DFT results

ωB97M-V/SMD//B3LYP-D4 predicts that the attack of HF2⁻(aq) that breaks the Hf–O bond of HfF3-OSi(OH)3 (a cluster representing hafnium silicate) (3 additional explicit H₂O, etchant at 1 mol L⁻¹, path starting with binding of the new group at the metal center) (remark: this method missed its lab check; includes the metal's uptake of water; the metal may hold too few waters; forms with a further bridge, which can be much lower, were left out) has an electronic energy of the second transition state relative to the separated reactants (Hf-F forms and H transfer) of -160.6 kJ/mol, an electronic energy of the second intermediate relative to the separated reactants (with the bond whole and a new group other than water on the metal) of -209.8 kJ/mol and an electronic energy of the third transition state relative to the separated reactants (H transfer) of -208.5 kJ/mol.

DFT-PBEsol gives polar orthorhombic Hf0.5Zr0.5O2 (space group Pca2_1) with 3.12% of the cations replaced by Sc and 1.56% of the anions replaced by H (all stresses relaxed to zero, one SQS model Zr16Hf15ScO63H, homogeneous (not domain-wall) switching with polar and spacer layers swapped) (remark: the same calculation in r2SCAN+rVV10 missed its lab check; another path to the same state is lower; real films switch at far lower fields) an intrinsic coercive field from the path's steepest slope (forward) of 17.4 MV/cm and an intrinsic coercive field from the path's steepest slope (backward) of 16.3 MV/cm.

ωB97M-V//ωB97X-D3(BJ) gives the gas-phase protolysis YCp3 + N2H4 → Y(NH2NH)Cp2 + CpH (remark: this method missed its lab check on activation energies) an activation enthalpy at 298 K (from separated reactants, singlet path) of 50.3 kJ/mol.

DD-PBE0 on HSE06 geometries gives K on Ga's site in wurtzite GaN [P63mc] (charge -1, spin 1/2, about Cs symmetry, nucleus: N with 4 Ga at 1.93 to 1.96 Å, 2.81 Å from the atom with the most spin, mean of 2 alike) an isotropic ¹⁴N hyperfine coupling a of 4.63 MHz, an axial ¹⁴N hyperfine coupling b (A∥ = a + 2b) of 2.51 MHz, a quadrupole coupling eQVzz/h of ¹⁴N of -0.24 MHz and a net spin on the atom (in its Voronoi cell) of 0.043 electrons.

HSE06-D3(BJ) gives the band of the O-H stretch of weakly hydrogen-bonded OH bonded to Si (3 modes per cell) at the reacting site after the step O-SiMe3* + SiCl4 → O-SiCl3* + SiMe3Cl (earlier: SiMe3(NMe2) binds at O-H and loses NMe2 as HNMe2) on (101)-oriented alpha-cristobalite SiO2 with 4.9 Q3 Si-OH surface sites per nm² (1.6 nm² surface cell) (remark: the product may have lower forms) a mean length of the stretching bonds of 0.960 Å.

rev-vdW-DF2//r2SCAN+rVV10 predicts that the etch step CF4(g) → CF (on 3 Ta) + 3 F (each on 3 Ta) (CF4 breaking its C-F bond) on clean Ta(110) (1.23 nm² supercell) (remark: not checked against measurements) has an activation barrier (from the adsorbed state) of 0.89 eV, a transition-state energy (relative to the separated reactants) of 0.78 eV, a reverse barrier of 7.58 eV and an overall barrier (largest rise from any state to a later one) of 0.89 eV.

r2SCAN+rVV10//rev-vdW-DF2 predicts that the reaction Rh(acac)* + O* → Rh* + CH3C(O)2CHC(CH3)O* on Rh(100) (acac: acetylacetonate) (remark: this method puts whole depositions too far uphill) has a reaction energy (each species adsorbed separately) of 0.72 eV.

harmonic transition-state theory on rev-vdW-DF2 gives Hf(NH3)I2* → Hf(NH2)I2* + H* on Hf/N-terminated HfN(100) (remark: this method missed its lab check on barriers; the barrier may be too low, as DFT didn't follow the whole path) a log10 of the forward rate constant in s⁻¹ (200 °C) of 7.7, a log10 of the forward rate constant in s⁻¹ (300 °C) of 8.5, a log10 of the forward rate constant in s⁻¹ (400 °C) of 9.1 and a log10 of the backward rate constant in s⁻¹ (300 °C, per site at unit coverages) of -3.1.